First-principles data

Crystal & Case & Theory & Remark & Result \\
\hline
isolated neutral Ar–Hf diatomic system & different orbitals for different spins, lowest state found & scalar-relativistic CCSD(T) & unlike r2SCAN's & net number of unpaired spins at a separation of 1 Å 0.00; net number of unpaired spins at a separation of 1.1 Å 2; net number of unpaired spins at a separation of 1.2 Å 2; net number of unpaired spins at a separation of 1.3 Å 2; net number of unpaired spins at a separation of 1.4 Å 2; net number of unpaired spins at a separation of 1.5 Å 2 \\
an isolated pair of neutral Xe and Cs atoms & lowest electronic state found, spin-unrestricted & scalar-relativistic r2SCAN & - & net number of unpaired spins at a separation of 2.6 Å 1; net number of unpaired spins at a separation of 2.8 Å 1; net number of unpaired spins at a separation of 3 Å 1; net number of unpaired spins at a separation of 3.25 Å 1; net number of unpaired spins at a separation of 3.5 Å 1; net number of unpaired spins at a separation of 3.75 Å 1 \\
an isolated pair of neutral Br and Re atoms & lowest electronic state found, spin-unrestricted & scalar-relativistic MP2 & less sure, as one determinant describes the pair poorly; unlike r2SCAN's & net number of unpaired spins at a separation of 2.2 Å 6 \\
an isolated pair of neutral Be and Mo atoms & lowest electronic state found, spin-unrestricted & scalar-relativistic MP2 & unlike r2SCAN's & net number of unpaired spins at a separation of 1.8 Å 6 \\
isolated neutral Zr–In diatomic system & different orbitals for different spins, lowest state found & scalar-relativistic r2SCAN & - & net number of unpaired spins at a separation of 1.3 Å 5; net number of unpaired spins at a separation of 1.4 Å 5; net number of unpaired spins at a separation of 1.5 Å 3; net number of unpaired spins at a separation of 1.6 Å 3; net number of unpaired spins at a separation of 1.8 Å 1; net number of unpaired spins at a separation of 2 Å 3 \\
isolated neutral Co–I diatomic system & different orbitals for different spins, lowest state found & scalar-relativistic CCSD(T) & unlike r2SCAN's & net number of unpaired spins at a separation of 1.2 Å 0.00 \\
isolated neutral K–La diatomic system & different orbitals for different spins, lowest state found & scalar-relativistic PBE0 & unlike r2SCAN's & net number of unpaired spins at a separation of 0.35 Å 4; net number of unpaired spins at a separation of 0.4 Å 2; net number of unpaired spins at a separation of 1.5 Å 2 \\
isolated neutral Sc–Sc atom pair & different orbitals for different spins, lowest state found & scalar-relativistic r2SCAN & - & net number of unpaired spins at a separation of 0.2 Å 0.00; net number of unpaired spins at a separation of 0.25 Å 2; net number of unpaired spins at a separation of 0.3 Å 2; net number of unpaired spins at a separation of 0.35 Å 0.00; net number of unpaired spins at a separation of 0.4 Å 0.00; net number of unpaired spins at a separation of 0.45 Å 0.00 \\
an isolated pair of neutral Cl and Zr atoms & lowest electronic state found, spin-unrestricted & scalar-relativistic r2SCAN & - & net number of unpaired spins at a separation of 1.2 Å 3; net number of unpaired spins at a separation of 1.3 Å 3; net number of unpaired spins at a separation of 1.4 Å 1; net number of unpaired spins at a separation of 1.5 Å 1; net number of unpaired spins at a separation of 1.6 Å 1; net number of unpaired spins at a separation of 1.8 Å 1 \\
an isolated pair of neutral Ga and Ta atoms & lowest electronic state found, spin-unrestricted & scalar-relativistic r2SCAN & - & net number of unpaired spins at a separation of 1.4 Å 2; net number of unpaired spins at a separation of 1.5 Å 2; net number of unpaired spins at a separation of 1.6 Å 2; net number of unpaired spins at a separation of 1.8 Å 2; net number of unpaired spins at a separation of 2 Å 4; net number of unpaired spins at a separation of 2.2 Å 6 \\
an isolated pair of neutral Li and Re atoms & lowest electronic state found, spin-unrestricted & scalar-relativistic ωB97M-V & unlike r2SCAN's & net number of unpaired spins at a separation of 0.3 Å 2; net number of unpaired spins at a separation of 0.35 Å 2; net number of unpaired spins at a separation of 0.4 Å 2; net number of unpaired spins at a separation of 0.45 Å 2; net number of unpaired spins at a separation of 0.7 Å 2; net number of unpaired spins at a separation of 0.8 Å 2 \\
isolated neutral Ga–Pd diatomic system & different orbitals for different spins, lowest state found & scalar-relativistic r2SCAN & - & net number of unpaired spins at a separation of 0.7 Å 1; net number of unpaired spins at a separation of 0.8 Å 1; net number of unpaired spins at a separation of 0.9 Å 3; net number of unpaired spins at a separation of 1 Å 3; net number of unpaired spins at a separation of 1.1 Å 1; net number of unpaired spins at a separation of 1.2 Å 1 \\